First-principles data

When the (11-20) facet of hexagonal Mo3CrN4 [P-6m2] (4.2 Å thick) is calculated with DFT-PBE (remark: doubtful), the density of states within about 0.2 eV of the Fermi level is 0.489 states/eV per atom. We ran DFT-PBE on the (100) facet of monoclinic Fe4Co [C2/m] (6.9 Å thick) (remark: doubtful) and found that its density of states within about 0.2 eV of the Fermi level is 1.854 states/eV per atom. When the (110) facet of B2 CoAl (10.0 Å thick) is calculated with LDA (VWN), the density of states within about 0.2 eV of the Fermi level is 0.595 states/eV per atom. When a thin (0001)-oriented layer of Co (roughly 8 Å in thickness, outermost Co sites occupied by Ir) is calculated with DFT-PBEsol, the density of states within about 0.2 eV of the Fermi level is 1.119 states/eV per atom, the spin polarisation near the Fermi level is -4.98 % and the largest spin moment on one atom is 1.646 μB. We ran RPBE on MnCoB4 [Pmm2] and found that its density of states within about 0.2 eV of the Fermi level is 0.263 states/eV per atom. We ran DFT-PBE on the (001) surface of TiAl2 [I41/amd] (6.0 Å film) and found that its density of states within about 0.2 eV of the Fermi level is 0.425 states/eV per atom. We ran DFT (r2SCAN) on the (010) facet of monoclinic AuCu4Al5 [Cm] (4.1 Å thick) (remark: doubtful) and found that its density of states within about 0.2 eV of the Fermi level is 0.414 states/eV per atom. When HfTa2C3 [Immm] is calculated with DFT (r2SCAN), the density of states within about 0.2 eV of the Fermi level is 0.261 states/eV per atom. We ran DFT-PBE on the (11-20) facet of AlB2-type TiB2 (10.6 Å thick) and found that its density of states within about 0.2 eV of the Fermi level is 0.452 states/eV per atom. When the (010) facet of orthorhombic TiTa [Cmmm] (13.9 Å thick) is calculated with DFT-PBE, the density of states within about 0.2 eV of the Fermi level is 1.781 states/eV per atom. When the (001) facet of layered perovskite Sr2VO4 (12.6 Å thick) is calculated with DFT-PBEsol, the density of states within about 0.2 eV of the Fermi level is 0.360 states/eV per atom, the spin polarisation near the Fermi level is 83.56 % and the largest spin moment on one atom is 0.547 μB. When a (001) film of Cu (about 11 Å thick, with Pt for the outermost Cu) is calculated with revPBE, the density of states within about 0.2 eV of the Fermi level is 0.663 states/eV per atom. When monoclinic MoReS4 [Cm] is calculated with optB86b-vdW, the density of states within about 0.2 eV of the Fermi level is 0.443 states/eV per atom. We ran DFT (r2SCAN) on WPt3 [I4/mmm] and found that its density of states within about 0.2 eV of the Fermi level is 0.647 states/eV per atom and its mean Fermi velocity is 4.506 10⁵ m/s. We ran PW91 on the (100) facet of tetragonal LaIr2As2 [P4/nmm] (4.3 Å thick) (remark: doubtful) and found that its density of states within about 0.2 eV of the Fermi level is 0.745 states/eV per atom. When the (001) facet of orthorhombic CaBi2 [Cmcm] (4.5 Å thick) is calculated with PBEsol+D3(BJ) (remark: doubtful), the density of states within about 0.2 eV of the Fermi level is 0.884 states/eV per atom. When monoclinic Ni3Ga2Sn2 [C2/m] is calculated with DFT (LDA), the density of states within about 0.2 eV of the Fermi level is 0.346 states/eV per atom. When the (110) surface of RuFe [Pm-3m] (4.2 Å film) is calculated with DFT-PBE, the density of states within about 0.2 eV of the Fermi level is 1.456 states/eV per atom, the spin polarisation near the Fermi level is 7.68 % and the largest spin moment on one atom is 2.787 μB. We ran DFT-PBEsol on the (0001) surface of CoCu2 [P-3m1] (6.3 Å film) and found that its density of states within about 0.2 eV of the Fermi level is 1.129 states/eV per atom, its spin polarisation near the Fermi level is -67.15 % and its largest spin moment on one atom is 1.600 μB. We ran DFT-PBEsol on the (11-20) surface of CoPtNi [P3m1] (3.9 Å film) and found that its density of states within about 0.2 eV of the Fermi level is 1.387 states/eV per atom, its spin polarisation near the Fermi level is -67.07 % and its largest spin moment on one atom is 2.049 μB. When a thin (110)-oriented layer of NiPt (~8 Å thick ({100} of the parent cubic lattice), outermost Pt replaced by Sn) is calculated with DFT-PBE, the density of states within about 0.2 eV of the Fermi level is 1.082 states/eV per atom. When the (010) facet of monoclinic Ru2PtNi [Cm] (4.0 Å thick) is calculated with DFT-PBE, the density of states within about 0.2 eV of the Fermi level is 1.694 states/eV per atom. We ran DFT (LDA) on orthorhombic IrSi and found that its density of states within about 0.2 eV of the Fermi level is 0.372 states/eV per atom. We ran DFT-PBEsol on the (10-10) facet of hexagonal ReFe3 [P63/mmc] (8.7 Å thick) (remark: doubtful) and found that its density of states within about 0.2 eV of the Fermi level is 1.446 states/eV per atom.